| compound | space group | case | functional | remark | result |
|---|---|---|---|---|---|
| Ba4BiSe2 | I41/amd, tetragonal | neutral bismuth self-interstitial, 28-atom supercell | r2SCAN+SOC | - | density of states N(E) averaged over approximately EF ± 0.4 eV 0.452 states/eV per atom |
| CoRuCu10 | Cm, monoclinic | - | PBEsol | - | calculated band gap 0.00 eV |
| Ga2Al4P5Se | Cm | far pair | r2SCAN | - | calculated widest band gap in the vicinity of the Fermi level 1.671 eV; calculated ε(lowest unoccupied) − ε(highest occupied) 0.000 eV |
| praseodymium oxyiodide | Cmme, orthorhombic | bromine atom occupying an iodine lattice site, sublattice concentration 1/8 | rVV10 | - | cell spin magnetic moment 0.000 μB; highest spin magnetic moment among all atomic sites 1.887 μB |
| KLaS2 | R-3m | (11-20) surface, 4.2 Å film | HSE12s | - | IP 5.45 eV |
| SnGa2O4 | Ama2, orthorhombic | chlorine atom occupying an oxygen lattice site (site 1 of 3), sublattice concentration 1/24 | v2-sregTM | - | calculated widest band gap in the vicinity of the Fermi level 2.762 eV; calculated ε(lowest unoccupied) − ε(highest occupied) 0.000 eV |
| Pb5SSe2Te2 | I4mm | (010) surface, 9.3 Å film | HSE06 | - | calculated band gap 1.19 eV |
| BaNiGe2 | R-3m, rhombohedral | (11-20) surface plane, thickness t = 6.1 Å | HSE06 | - | density of states N(E) averaged over approximately EF ± 0.2 eV 0.479 states/eV per atom |
| ordered Sb2Se0.5S0.5Te2 | Pm, monoclinic | - | HSE06+D3(BJ) | doubtful: the gap is so narrow that the bands may be inverted | CBM effective mass 0.21 mₑ |
| Ba6ScPbO2 | Fm-3m | - | LAK | doubtful: the average over energy may be far from the value at the Fermi level itself, and can even change the other way | density of states N(E) averaged over approximately EF ± 0.4 eV 1.124 states/eV per atom |
| Y3FeAl3Si2 | P-62m, hexagonal | nickel atom occupying a silicon lattice site, sublattice concentration 1/6 | HSE06 | - | density of states N(E) averaged over approximately EF ± 0.4 eV 0.332 states/eV per atom |
| CSi3 | Pmmn | - | HSE06 | - | calculated band gap 0.00 eV |
| Ba2CaYTe4 | P2/m, monoclinic | neutral missing tellurium atom (next to 3 Ba, 2 Ca and 1 Y), vs. pure elements, 32 atoms/cell | HSE06 | doubtful: it includes the strain energy of another functional's geometry | E_form 4.46 eV |
| NbCr4Ga | F-43m | - | optB88-vdW | - | density of states N(E) averaged over approximately EF ± 0.4 eV 0.651 states/eV per atom |
| Yb3Cu4Si4 | C2/m, monoclinic | neutral antisite ytterbium on the copper sublattice, vs. pure elements, 33 atoms/cell | SevenNet-0 (machine-learned potential) | - | E_form 1.12 eV |
| stannite-type Cu2ZnGeTe4 | - | tin atom occupying a tellurium lattice site, sublattice concentration 1/16 | HSE06 | - | calculated ε(lowest unoccupied) − ε(highest occupied) 0.000 eV |